Task: estimate the r²SCAN+rVV10 with HSE06 band edges result for the MgMoN2 (10-12)/CuScO2 (11-20) heterointerface.
Answer: valence offset (film less substrate) 0.971 eV and conduction offset (film less substrate) -1.40 eV

Task: estimate the r²SCAN+rVV10 with HSE06 band edges result for P63/mmc InSe(0001) on I-42d CdGeAs2(110).
Answer: valence offset (film less substrate) -0.586 eV and conduction offset (film less substrate) 0.0823 eV